r2SCAN+rVV10 predicts that Cl-covered Ir(100) at a coverage of 3.4 Cl atoms/nm², starting from the clean surface (in-plane supercell area: 1.18 nm2) (remark: this method missed its lab check on level shifts) has a work function of 5.52 eV and a change in surface work function compared with the surface before modification of -0.21 eV.
rev-vdW-DF2//r2SCAN+rVV10 gives F-covered Ru(10-10) at a coverage of 4.4 F atoms/nm², starting from the clean surface (in-plane supercell area: 0.92 nm2) (remark: its electronic state is in doubt; r2SCAN+rVV10 missed its lab check on level shifts; r2SCAN+rVV10's magnetism here may be an artefact) a work function of 6.14 eV and a change in surface work function compared with the surface before modification of 1.13 eV.
RPBE//r2SCAN+rVV10 predicts that Br-covered Mo(100) at a coverage of 10.1 Br atoms/nm², starting from the clean surface (in-plane supercell area: 0.79 nm2) (remark: r2SCAN+rVV10 missed its lab check on level shifts; r2SCAN+rVV10's magnetism here may be an artefact) has a work function of 4.45 eV and a change in surface work function compared with the surface before modification of 0.54 eV.
r²SCAN predicts that a freestanding 2.88 nm (101) film of tetragonal titanium trialuminide (space group I4/mmm, No. 139) (D0₂₂ structure, 33 atomic layers, Al-terminated on both faces with the cut 0.87 Å above the next Al layer) (remark: this method missed its lab check on elements' work functions) has a work function of 4.06 eV.
PBEsol on rescaled r2SCAN geometries gives an isolated [2-1-10] nanowire with a diameter of 0.47 nm, made of hexagonal titanium (space group P63/mmc, No. 194) (3 atoms per period) (remark: this method missed its lab check on elements' work functions) a work function of 3.69 eV.
rev-vdW-DF2 gives a NO adlayer on Al-terminated tetragonal D0₂₃ ZrAl3(110) (periodic surface cell of 1.47 square nanometres) (remark: at best metastable in rev-vdW-DF2) a work function Φ at 0.7 nm⁻² of 4.23 eV, a layer-averaged Bader charge of the adsorbates at a surface density of 0.7 nm⁻² of -2.33 e, a work function Φ at 2.7 nm⁻² of 4.29 eV and a layer-averaged Bader charge of the adsorbates at a surface density of 2.7 nm⁻² of -2.35 e.
PBEsol on rescaled r2SCAN geometries gives an isolated [10-10] nanowire with a diameter of 0.46 nm, made of hexagonal Al3Ir (space group P63/mmc, No. 194) (modeled as a periodic Al6Ir2 cell of 8 atoms) (remark: this method missed its lab check on elements' work functions; partly reconstructed from the ideal cut) a work function of 3.58 eV.
r²SCAN predicts that a freestanding 0.7 nm (110) film of cubic niobium (space group Im-3m, No. 229) (slab of 3 atomic layers, ordered F adlayer (6.4 atoms/nm²) on the top surface) (remark: this method missed its lab check on elements' work functions) has a (Φ_top + Φ_bottom)/2 of 4.44 eV.
r²SCAN predicts that a freestanding 0.42 nm (01-12) film of trigonal Al3Pt2 (space group P-3m1, No. 164) (number of atomic layers N = 6) (remark: this method missed its lab check on elements' work functions) has a work function of 4.67 eV.
rev-vdW-DF2 gives an adlayer of Cp on Al/Cu-terminated θ-CuAl2(101) (1.88 nm² cell) (remark: the surface itself rearranges) a work function Φ at 3.7 nm⁻² of 4.28 eV and a layer-averaged Bader charge of the adsorbates at a surface density of 3.7 nm⁻² of -0.66 e.
rev-vdW-DF2//r2SCAN+rVV10 gives O-covered Ag(100) at a coverage of 12.0 O atoms/nm², starting from the clean surface (in-plane supercell area: 1.33 nm2) (remark: a rebuilt layer, which a real surface needn't reach; r2SCAN+rVV10 missed its lab check on level shifts) a work function of 4.89 eV and a change in surface work function compared with the surface before modification of 0.36 eV.
PBEsol on rescaled r2SCAN geometries predicts that an isolated [2-1-10] nanowire with a diameter of 0.81 nm, made of trigonal ditantalum nitride (space group P-3m1, No. 164) (modeled as a periodic Ta8N4 cell of 12 atoms) (remark: this method missed its lab check on elements' work functions) has a work function of 4.23 eV.
rev-vdW-DF2 gives an adlayer of cod on Al/Cu-terminated η2-CuAl(001) (axes b < c < a) (1.23 nm² cell, cod: 1,5-cyclooctadiene) a work function Φ at 0.8 nm⁻² of 4.24 eV, a layer-averaged Bader charge of the adsorbates at a surface density of 0.8 nm⁻² of -1.31 e, a work function Φ at 1.6 nm⁻² of 4.37 eV, a layer-averaged Bader charge of the adsorbates at a surface density of 1.6 nm⁻² of -1.30 e, a work function Φ at 2.4 nm⁻² of 4.53 eV and a layer-averaged Bader charge of the adsorbates at a surface density of 2.4 nm⁻² of -1.28 e.
PBEsol gives an isolated [110] nanowire with a diameter of 0.61 nm, made of cubic nickel (space group Fm-3m, No. 225) (7 atoms per period) (remark: this method missed its lab check on elements' work functions) a work function of 4.71 eV.
r²SCAN predicts that a free-standing 0.59 nm diameter [2-1-10] nanowire of TaSi2 (space group P6222) (9 atoms per repeat, as Ta3Si6) (remark: this method missed its lab check on elements' work functions; partly reconstructed from the ideal cut) has a work function of 4.39 eV.
rev-vdW-DF2 predicts that an adlayer of iPr-dad on Ni/Si-terminated NiSi(010) (axes b < a < c) (1.73 nm² cell, iPr-dad: 1,4-diisopropyl-1,4-diazabutadiene) (remark: the surface itself rearranges; a forced packing, past saturation) has a work function Φ at 3.5 nm⁻² of 3.13 eV and a layer-averaged Bader charge of the adsorbates at a surface density of 3.5 nm⁻² of -1.26 e.